Simulation summary

- low-density a-InGaZnO₄ model with ρ = 4.75 g·cm⁻³, O atom (bonded to 2 In and 1 Ga; 3.62 Å from the defect) at an O vacancy (charge +2; the missing O was bonded to 3 In; nearest metals In at 2.2 Å, In at 2.3 Å, In at 2.6 Å, Ga at 3.3 Å and Zn at 3.7 Å): r2SCAN meta-GGA (remark: not checked against measurements; a learned potential made the glass; includes a lasting rearrangement of the glass; without the cell's charged background, about 0.2 eV higher per unit of positive charge; with the core hole its sign may differ) O 1s BE shift (initial state only) vs. mean O BE of the defect-free film 0.36 eV, O 1s binding energy shift without final-state effects, relative to the same atom in the absence of the defect 0.28 eV